Computed values

At the DFT (r2SCAN) level, ReVAc₂O₆ (Fm-3m) shows a formation energy from the elements of -2.8 eV atom⁻¹.